First-principles data

Task: estimate the r2SCAN result for neutral interstitial fluorine (F_i) in SiO2 (space group P1) (24-atom cell, O-rich) (remark: doubtful: it includes the strain energy of another functional's geometry).
Answer: E_form -0.49 eV